formula & space group & case & theory & remark & result \\
\hline
MgSiP2 & P3m1 & on the lattice of MgSiAs2 & DFT-LDA & - & average DOS within approximately ±0.2 eV of the Fermi level 0.157 states/eV per atom; ⟨vF⟩ 1.992 10⁵ m/s \\
Mg2Al5 & I4/mmm & - & r2SCAN+rVV10 & - & average DOS within approximately ±0.2 eV of the Fermi level 0.370 states/eV per atom \\
SiSn & R3m & -1.5% biaxial strain in the (0001) plane & DFT (PBEsol) & - & average DOS within approximately ±0.2 eV of the Fermi level 0.153 states/eV per atom; average in-plane stress (σxx + σyy)/2 (tensile > 0) -1.917 GPa \\
GaB2PAs2 & P3m1 & - & optB88-vdW & - & average DOS within approximately ±0.2 eV of the Fermi level 0.084 states/eV per atom \\
Zn2BiBr & R-3m & at 2 GPa & DFT (PBE) & - & average DOS within approximately ±0.2 eV of the Fermi level 0.335 states/eV per atom; ⟨vF⟩ 7.831 10⁵ m/s \\
NaLaIrO4 & I4mm & - & BLYP & - & average DOS within approximately ±0.2 eV of the Fermi level 0.524 states/eV per atom \\
ReSSe & R3m & - & PBE+D3(BJ) & - & average DOS within approximately ±0.2 eV of the Fermi level 0.682 states/eV per atom; ⟨vF⟩ 3.567 10⁵ m/s \\
HfZr3N4 & P-6m2 & -2.25% biaxial strain in the (0001) plane, other dimensions held & DFT-LDA & doubtful: the k-mesh, or the interpolation on it, may be too coarse & average DOS within approximately ±0.2 eV of the Fermi level 0.284 states/eV per atom \\
LaHgGa & P-6m2 & - & DFT (PBEsol) & - & average DOS within approximately ±0.2 eV of the Fermi level 0.754 states/eV per atom; ⟨vF⟩ 4.149 10⁵ m/s \\
PdAuSn6Bi2 & C2 & on the lattice of NiAuSn6Bi2 & DFT (PBE) & - & average DOS within approximately ±0.2 eV of the Fermi level 0.417 states/eV per atom \\
TaWMo3N5 & P3m1 & - & DFT-LDA & - & average DOS within approximately ±0.2 eV of the Fermi level 0.425 states/eV per atom \\
BiI & P63/mmc & - & r2SCAN+D3(BJ) & doubtful & average DOS within approximately ±0.2 eV of the Fermi level 1.068 states/eV per atom \\
TlFeO3 & R-3c & spins ferromagnetic & DFT (PBE) & - & average DOS within approximately ±0.2 eV of the Fermi level 0.489 states/eV per atom; spin polarization near the Fermi level -49.77 %; largest local magnetic moment (spin contribution) 2.811 μ_B \\
WC-type MoN & - & +3% biaxial strain in the (0001) plane & WC & - & average DOS within approximately ±0.2 eV of the Fermi level 0.560 states/eV per atom; ⟨vF⟩ 5.998 10⁵ m/s \\
TiW2B6 & R-3m & on the lattice of TiMn2B6 & r2SCAN meta-GGA & - & average DOS within approximately ±0.2 eV of the Fermi level 0.371 states/eV per atom \\
Mo3CrN4 & P2/m & +2% biaxial strain in the (001) plane & DFT (PBEsol) & doubtful & average DOS within approximately ±0.2 eV of the Fermi level 0.536 states/eV per atom; strain energy Es 15.66 meV/atom; average in-plane stress (σxx + σyy)/2 (tensile > 0) 13.18 GPa \\
Bi3Sb & Cm & +2.25% uniaxial strain along [100], other dimensions held & optB88-vdW & doubtful & average DOS within approximately ±0.2 eV of the Fermi level 0.095 states/eV per atom \\
MgCuPBr & P4/mmm & on the lattice of MgCuAsBr & DFT-LDA & - & average DOS within approximately ±0.2 eV of the Fermi level 0.601 states/eV per atom; ⟨vF⟩ 4.287 10⁵ m/s \\
Au2SiP2 & Cmcm & at 3 GPa & DFT-LDA & - & average DOS within approximately ±0.2 eV of the Fermi level 0.307 states/eV per atom \\
WN & P63mc & - & DFT (PBE) & - & average DOS within approximately ±0.2 eV of the Fermi level 0.671 states/eV per atom \\
GeGa2Te4 & I-4m2 & - & DFT (PBE) & - & average DOS within approximately ±0.2 eV of the Fermi level 0.621 states/eV per atom \\
MoReS3Se & - & sheet & r2SCAN meta-GGA & - & average DOS within approximately ±0.2 eV of the Fermi level 0.524 states/eV per atom \\
Zr2Nb3N5 & R-3m & at 20 GPa & DFT (PBEsol) & - & average DOS within approximately ±0.2 eV of the Fermi level 0.382 states/eV per atom \\
RuRh & P3m1 & - & revPBE & - & average DOS within approximately ±0.2 eV of the Fermi level 1.086 states/eV per atom \\